Calculated properties

Within DFT-PBEsol, Ru2NiAl2 in I4mm is found to have a formation energy of -0.41 eV/atom. Within DFT-r2SCAN, GaAl$_3$O$_4$ in C2 (+2% biaxial strain parallel to (001), zero out-of-plane strain) (remark: doubtful) is found to have a mean electron effective mass of 0.88 m_e. NbTlBa$_2$O$_6$ in Fm-3m was studied in revTPSS (remark: doubtful: it includes the strain energy of another functional's geometry), where its energy relative to the I4/m structure equals 4.23 meV/atom. NiBa$_2$O$_3$F in P4/nmm was studied in PET-OMat-S (machine-learned potential), where its shear modulus (Hill average) equals 36.57 GPa, its Young's modulus (Hill average) equals 94.67 GPa, its elastic constant C11 equals 135.9 GPa, its elastic constant C12 equals 59.52 GPa, its elastic constant C13 equals 49.28 GPa and its elastic constant C33 equals 109.3 GPa. TaTiAlMo5 in I4mm was studied in r2SCAN+SOC, where its formation energy equals -0.07 eV/atom. AlZn$_4$Sc$_5$ in P4/mmm was studied in PET-MAD-S 1.6 (machine-learned potential), where its elastic constant C44 equals 61.94 GPa, its Poisson's ratio (Hill average) equals 0.247, its longitudinal speed of sound in a polycrystal equals 5.356 km/s, its transverse speed of sound in a polycrystal equals 3.104 km/s and its elastic Debye temperature equals 386.1 K. Within SevenNet-0 (machine-learned potential), Si3Ge5O16 in P1 (at 1.5 GPa) is found to have a volume of 12.8 Å³/atom. PbBiTe3 in P21/m (on the lattice of GeBiTe3) was studied in r2SCAN+rVV10, where its density of states within about 0.2 eV of the Fermi level equals 0.463 states/eV per atom. K$_2$Cs$_4$SbP in P-6m2 was studied in DFT-HSE06, where its volume equals 47.0 Å³/atom. Ag$_3$Sr in Pnma was studied in DFT-r2SCAN, where its volume equals 23.5 Å³/atom. Pt$_3$ZrSe$_5$Te$_3$ in P3m1 was studied in r2SCAN+rVV10, where its formation energy equals -0.57 eV/atom. Mg$_4$CdS$_2$Se$_3$ in Imm2 was studied in r2SCAN+rVV10 (remark: doubtful), where its hole mass (harmonic mean over directions) equals 0.690 m_e.